Calculated properties

Crystal  Symmetry  Method  Elastic shear modulus [GPa]  E [GPa]
Ba2Al9  No. 63  r²SCAN  32  81